Rb3Ca2Mo2O8(AsO4) (#15) | r2SCAN meta-GGA | V/N: 17.5 Å^3/atom
GaV4N3 (#187) | DFT-LDA | magnetization M: 0.00 Bohr magnetons per atom
V5NiSi2 (#115) | DFT (PBEsol) | magnetization M: 0.00 Bohr magnetons per atom
Nb2Mo2C3 (#12) | isotropic Eliashberg theory in PBEsol | Tc (isotropic Migdal–Eliashberg): 5.3 K
Y2CoIrH12 (R-3m) | r²SCAN with the gap of HSE06, with independent particles | imaginary refractive index k of the film at 193 nm: 1.44 | film refractive index at 193 nm: 2.50
LiAu2 (R-3m), spin-orbit: if heavy | Ziman's formula (on r²SCAN's electron-phonon coupling, with PBEsol's spin-orbit correction) | r2SCAN phonon-limited temperature coefficient of resistivity α at 300 K with any correction for spin-orbit coupling: 0.348 % per K
Hf2N2Cl(0001) surface (#164) | r2SCAN meta-GGA | work function φ: 3.93 eV
Be2AlVO6 (C2) | r2SCAN meta-GGA | ΔEf: -2.77 eV per atom
FeGaN2 (Pna21) | HSE06 hybrid DFT | computed smallest direct gap: 3.28 eV
Ba4HfAs4 (#218) | r²SCAN+rVV10 | ΔEf: -1.37 eV per atom
Hf3RuOs2 (#65) | r2SCAN meta-GGA | magnetization M: 0.00 Bohr magnetons per atom
Al3O3(PO4) (#157) | r2SCAN meta-GGA | crystal density: 2.92 g/cm³ | formation energy ΔEcp relative to the most competing phases: 75 meV/atom | cohesive energy of the solid: 6.08 eV per atom
Nd3Th (#166) | linear response in r²SCAN | electron-phonon coupling constant λ: 1.11
GeRu3O8 (Pmmm) | SCAN | V/N: 10.3 Å^3/atom
cubic SrVO3 | DFT (PBEsol) (remark: the magnetic order is undecided) | largest atomic magnetic moment: 0.14 μB | saturation magnetization: 0.04 T | absolute value of the spin polarization at EF: 7 % | magnetic energy difference ΔE = E_other − EFM (lowest-energy other order): 2 meV per magnetic atom
orthorhombic Lu2W3O12 | r²SCANh | high-frequency dielectric constant ε∞: 2.66 | lowest optical phonon frequency at Γ: 31 cm-1 | maximum zone-center phonon frequency with LO-TO splitting: 1041 cm-1
Ba2Sr2HgMn2O9(01-11) surface (#150) | r²SCAN+U (remark: may be polar) | γ_surf: 0.99 J/m^2
HfSiTe (#129) | r2SCAN meta-GGA | line resistivity at 8 nm linewidth and 300 K (square cross-section, r2SCAN): 30.7 uOhm cm
WMoO6 (P21/c) | r²SCAN, of the electrons alone, at long wavelengths | Δn: 0.424 | refr. index: 2.333
Mg2SbN (P63/mmc) | G0W0@r²SCAN | hot-electron lifetime at 2 eV (G0W0): 11.0 fs | single-shot GW inelastic MFP of excited electrons at 2 eV: 16.9 nm | single-shot GW inelastic MFP of excited electrons at 5 eV: 3.0 nm | τh at 2 eV (G₀W₀): 15.8 fs | hot-hole inelastic mean free path λh at 2 eV from one-shot GW: 8.9 nm
Ru2Ir3 (R-3m) | r2SCAN meta-GGA | crystal density: 18.57 g/cm³ | formation energy ΔEcp relative to the most competing phases: 34 meV/atom | cohesive energy of the solid: 6.79 eV per atom | DOS at EF: 0.86 per eV per atom
TbVB4 (#65) | r2SCAN meta-GGA (remark: 4f levels left out) | computed energy band gap: 0.00 eV
BAsO3 (#198) | G0W0 with spin-orbit coupling | computed energy band gap: 8.51 eV
Cs2MgGeTe4 (C2/c), (100) surface | r²SCAN+rVV10 | γ_surf: 0.30 J/m^2